[r2SCAN+rVV10] Cs4ZrTe4 (C2/c): bulk modulus K = 13 GPa
[r2SCAN+D4] CdC₄N₂H₁₄Br₄ (P2₁/c): bulk modulus K = 20 GPa
[r²SCAN] Mg₂VN₃ (Cmc2₁): bulk modulus K = 136 GPa
[r2SCAN+rVV10] Rb₂TaNiS₄ (C2/c): bulk modulus K = 24 GPa
[r²SCAN] PmNiSi₃ (I4mm): bulk modulus K = 121 GPa
[r2SCAN+U] KBaFeO₃ (Cmce): bulk modulus K = 58 GPa
[r²SCAN] Pd₆PtZn₂ (P4₂/mnm): bulk modulus K = 181 GPa
[GGA-PBEsol] Cu₄SiP₈ (I4₁/a): bulk modulus K = 103 GPa